Task: estimate the phonons alone in PBEsol, at 300 K, with spin-orbit coupling result for PdBi2 (Fm-3m).
Answer: phonon-limited electrical resistivity at 300 K including spin-orbit coupling 22.65 micro-ohm cm and electron mean free path at 300 K including spin-orbit coupling 9.1 nm

Q: What does phonons alone in PBEsol, at 300 K, with spin-orbit coupling give for ThAl2 (P6/mmm)?
A: The phonon-limited electrical resistivity at 300 K including spin-orbit coupling is 21.90 micro-ohm cm and the electron mean free path at 300 K including spin-orbit coupling is 26.6 nm.

Task: estimate the phonons alone in PBEsol, at 300 K, with spin-orbit coupling result for BaPtC3 (P6/mmm).
Answer: phonon-limited electrical resistivity at 300 K including spin-orbit coupling 9.60 micro-ohm cm and electron mean free path at 300 K including spin-orbit coupling 23.7 nm

Q: What does phonons alone in PBEsol, at 300 K, with spin-orbit coupling give for HfTiOs2 (Fm-3m)?
A: The phonon-limited electrical resistivity at 300 K including spin-orbit coupling is 6.55 micro-ohm cm and the electron mean free path at 300 K including spin-orbit coupling is 66.5 nm.

Task: estimate the phonons alone in PBEsol, at 300 K, with spin-orbit coupling result for HfTi2Os3 (P4/mmm).
Answer: phonon-limited electrical resistivity at 300 K including spin-orbit coupling 5.25 micro-ohm cm and electron mean free path at 300 K including spin-orbit coupling 47.9 nm